Computed values

Formula; Symmetry; Case; Functional; Result
Nb3V3S8; Pm; -1.2% biaxial strain in the (100) plane; DFT-PBEsol; volume 17.2 A^3/atom
monoclinic FeNa₄O₃; Cc, monoclinic; +1% axial strain in the [001] direction; revTPSS; net magnetic moment μ 0.50 μ_B/atom
monoclinic ordered Ga₂S₁.₅Te₁.₅; C2/m, monoclinic; at 3 GPa; r²SCAN+D3(BJ); "a 18.37 angstrom; lattice parameter b 3.644 angstrom; unit-cell parameter c 6.667 angstrom; D_calc 5.720 g/cc; average nearest-neighbour interatomic distance 2.452 angstrom; Ga-site bond length averaged over the 6 nearest neighbours 2.681 angstrom"
hexagonal MoTaSe₄; P-6m2, hexagonal; -1.5% biaxial strain parallel to (0001); PBE+D3(BJ); ε⊥ (normal to the (0001) plane) 0.510 %
monoclinic ordered InP₀.₂₅Sb₀.₇₅; Cm, monoclinic; -; DFT-PBE; calculated bandgap energy 0.00 eV
orthorhombic TiNbSiGe; Pmm2, orthorhombic; -; DFT-PBEsol; mean density of states in a window of roughly ±0.2 eV centred on EF 0.608 states/eV per atom
Cs2Pb2Cl3I3; P-4m2; -; PET-MAD-S 1.6 (machine-learned potential); lowest Γ-point phonon frequency excluding acoustic modes (imaginary reported as negative) -71.14 cm⁻¹
hexagonal ordered Ba₀.₅Ca₀.₅MnO₃; P-6m2, hexagonal; lattice fixed to that of BaSrMn₂O₆; DFT (LDA); calculated bandgap energy 0.00 eV